Calculated properties

Compound	Symmetry	Case	experimental value	Method	Remark	Work function Φ [eV]
SiBiTe3	-	neutral Si antisite on the Bi site in a sheet, 30-atom simulation cell	-	optB86b-vdW	doubtful	5.02
Ti2ZnN	-	(10-10)-oriented film, about 13 Å thick, with zirconium in place of the outermost titanium	-	r2SCAN	-	3.80
Sc5BiSe4(010) slab	No. 71	8.3 Å thick	-	r2SCAN	-	3.06
CuO(100) slab	No. 87	10.3 Å thick	CuO (C2/c): work function = 5.34 eV (photoelectric threshold of semiconductor, surface possibly not fully clean)	HSE06	-	4.87
TaNiGa	-	(110)-oriented film, about 12 Å thick, with aluminum in place of the outermost gallium	-	HSE06	-	4.40
Mo2Se3Te	No. 6	nanosheet, number of layers: 3	-	LDA	doubtful	5.39
TiV2WN2(010) slab	No. 44	6.3 Å thick	-	r2SCAN	-	3.87
AuAg4	R-3m	(10-11) surface, 4.9 Å film	-	vdW-DF-C09	-	4.61
Ti4MoBi	C2/m	(010) surface, 3.4 Å film	-	HSE06	-	3.66
Zr2IrP	P21/m	(010) surface, 5.7 Å film	-	HSE06	-	3.57
V2In(110) slab	No. 139	6.7 Å thick	-	HSE06	-	4.52
MnNiCu2(100) slab	No. 119	7.2 Å thick	-	r2SCAN	-	4.29
YPtAg2(100) slab	No. 139	6.0 Å thick	-	r2SCAN	-	4.03
PtAu	P63/mmc	(10-10) surface, 9.7 Å film	-	MVS	-	5.17
B19 TiPd(100) slab	-	6.8 Å thick	-	HSE06	-	4.04
Pd4CuSn(100) slab	No. 12	9.0 Å thick	-	LDA	-	5.06